DFT results

La3Mn2Fe3O12 (space group R3) by r2SCAN (remark: the magnetic order is undecided) → largest local moment 4.22 μB, magnetization 0.00 T, energy advantage of parallel spin alignment over the best alternative arrangement -158 meV per magnetic atom
ThCu2SrS4 (space group Pc, monoclinic) by HSE06 → theoretical lowest direct bandgap 2.41 eV